* the reaction 5 MoOCl4(g) + 13/3 Si3H8(g) → Mo5Si3(s) + 5 SiCl4(g) + 5 SiO(g) + 52/3 H2(g): ωB97M(2) with measured sublimation enthalpies and rev-vdW-DF2's formation energy of the solid (remark: the same calculation in ωB97M-V missed its lab check) heat of reaction at 298 K (ΔH) -16.67 eV
* gas-phase reaction SiCl(CH3)3 + SiH3NHSiH3 → Si(CH3)3(N(SiH3)2) + HCl, second reactant: a molecular model of an imide bridge; surface modeled: silicon nitride: ωB97X-D3(BJ) entropy change of the reaction at 298 K and 1 bar -29.7 J/(mol K)
* pristine W(110), one impact of a neutral 5 eV Cl atom, normal incidence, impact line 0.87 Å from a top W atom and 0.84 Å from another W atom 2.1 Å below the top, slab at 0 K, at peak force on the projectile: DFT (r2SCAN) (remark: not checked against measurements; one trajectory, not a mean) potential energy referenced to the undisturbed surface and a distant projectile 2.29 eV
* the reaction CH3CH2CH2CH2* → CH3CH2CH2CH* + H* on Si-terminated TiSi(210) (axes b < c < a): r2SCAN+rVV10//rev-vdW-DF2 (remark: the same calculation in rev-vdW-DF2 missed its lab check; the barrier may be too low, as DFT didn't follow the whole path) ETS − EIS, with the adsorbed reactant as initial state 0.71 eV
* one Sc atom on suspended single-layer 1H-MoSe2 with one O substituting for Se on the upper side, adatom arriving from the upper side, at its relaxed position, 81-atom periodic layer: HSE06+rVV10 on r2SCAN+rVV10 geometries highest occupied level relative to vacuum on the atom side -4.35 eV, E_LUMO − E_vac (atom side) -3.63 eV
* aluminium nitride (AlN) (P63mc, No. 186), ordered alloy with Te substituting for 1 of 8 N atoms, hexagonal wurtzite, P3m1-symmetric Al8N7Te cell with no net charge, stretched along [0001], free of lateral and shear stress: RPBE (remark: not checked against measurements; the structure may change to another form before the highest stress; earlier instabilities weren't tested; the guest probably rearranges at a first, lower peak) ideal tensile strength (a later, higher peak of the true stress) 20.3 GPa
* monoclinic hafnium dioxide, Y substituting for Hf next to Sn substituting for Hf, minimum-energy configuration at every charge state: hybrid DFT (HSE06) (remark: not checked against measurements) relaxation volume of the defect with charge 0 9.0 Å³
* AlI3 on Al/Ni-terminated NiAl(110) with 3.0 Me-amd nm⁻² preadsorbed, 1.64 nm² cell, Me-amd: N,N'-dimethylacetamidinate: rev-vdW-DF2 (remark: a pose with a barely broken bond is lower; an adsorbed state may be short-lived; it may split as it lands) net Bader charge of the adsorbate -0.33 e, Δφ on adsorption 1.37 eV, highest harmonic vibrational frequency of the adsorbate 365 cm⁻¹